1. Pd2In (P6_3/mmc, #194): r²SCAN energy above competing phases 28 meV/atom, states at Fermi level 0.31 per eV per atom
2. FeVO3F (Cc, #9): r2SCAN+U energy above competing phases 31 meV/atom